Computed values

formula; case; method; remark; binary-collision lower limit on the He ion energy needed for the threshold recoil [eV]; binary-collision lower limit on the Ne ion energy needed for the threshold recoil [eV]; binary-collision lower limit on the Ar ion energy needed for the threshold recoil [eV]; binary-collision lower limit on the Kr ion energy needed for the threshold recoil [eV]; binary-collision lower limit on the Xe ion energy needed for the threshold recoil [eV]; threshold incident electron energy Eth for knock-on ejection [keV]
amorphous HfO2 with 6.7 OH per nm², then modified (OH replaced by F: 0.8 per nm²); recoil ejection of F from the surface, primary knock-on atom F in the topmost position, 1 F–Hf bond to the slab, directed along the normal toward vacuum, 1.19 nm² cell, 0 K; r2SCAN molecular dynamics; "not checked against measurements; the fragment may still share charge with the slab where its flight was stopped; a learned potential made the glass; from the kinematics of one elastic head-on hit from behind, so not a sputtering threshold"; 14.2; 8.18; 9.35; 13.6; 18.5; 66.4